Simulation summary

With LAK ΔSCF on r²SCAN geometries, we obtain for the O atom (of those within 4 Å) whose 1s level changes most at an O vacancy holding one H (charge +1) in amorphous In-Ga-Zn oxide (In:Ga:Zn = 2:1:3) (remark: not checked against measurements; a learned potential made the glass; without the cell's charged background, about 0.2 eV higher per unit of positive charge; some sites include a lasting rearrangement of the glass) a core-level O 1s binding-energy shift (relative to its element's mean in the defect-free film, mean over 21 sites) of 0.10 eV, a core-level O 1s binding-energy shift (relative to its element's mean in the defect-free film, lowest of 21 sites) of -0.77 eV and a core-level O 1s binding-energy shift (relative to its element's mean in the defect-free film, highest of 21 sites) of 0.75 eV.

With HSE06 on r²SCAN geometries, we obtain for an O atom (bonded to 3 Ga; 2.96 Å from the defect) at an O vacancy (charge +2; the missing O was bonded to 3 Ga; nearest metals Ga at 1.4 Å, Ga at 2.0 Å, Ga at 2.3 Å, Ga at 2.7 Å and Ga at 3.3 Å) in amorphous-phase Ga2O3 (remark: such values missed their lab check; a learned potential made the glass) a quadrupole coupling C_Q of ¹⁷O of 5.12 MHz.

Calculations on Sc migration by the vacancy mechanism in Cu (Fm-3m) (on Cu's site, paired with a vacancy of Cu) with r²SCAN (remark: this method missed its lab check on differences between solutes) yield an activation energy of diffusion with equilibrium vacancies of 1.61 eV and an activation energy of diffusion at a fixed vacancy concentration of 0.45 eV.

With ωB97M-V//ωB97X-D3(BJ), we obtain for the abstraction reaction of Al(CH3CH(CH3)O)(CH3)2 with NH2 in the gas phase, yielding Al(CH3CH(CH2)O)(CH3)2 and NH3 (remark: this method missed its lab check on activation energies; the saddle lies below the separated products) an activation enthalpy at 298 K (from separated reactants, doublet path) of -52.2 kJ/mol.